Simulation summary

HISS run on α-gallium nitride, complex formed by P replacing N and a F interstitial defect, net spin moment: 1 μB for charge +2, 0 μB for charge +1, metastable defect configuration for charge +1 (remark: it has rearranged away from the named sites; one charge is never the lowest (negative U); such barriers missed their lab check, and real ones can be far lower) finished: classical electron capture barrier at charge +2 from the configuration coordinate diagram = 1.67 eV, ΔE_b for e⁻ capture (Marcus), initial charge state +2 = 0.54 eV, E_b,p (classical, CC diagram, q = +1 before capture) = 0.51 eV, Marcus barrier for valence-band hole capture by the +1 charge state = 0.55 eV